Simulation summary

| formula | space group | case | functional | result |
|---|---|---|---|---|
| monoclinic ordered Zn<sub>0.25</sub>Cd<sub>0.25</sub>Hg<sub>0.5</sub>S | Pm | superlattice, 3/3 stacking | PBEsol | average distance from Cd to its 4 nearest neighbors 2.509 angstrom; average distance from Zn to its 4 nearest neighbors 2.367 angstrom |
| MgCdHg2Te4 | Pc | 2 + 2 superlattice | PBEsol | average distance from Cd to its 4 nearest neighbors 2.818 angstrom; average distance from Mg to its 4 nearest neighbors 2.792 angstrom |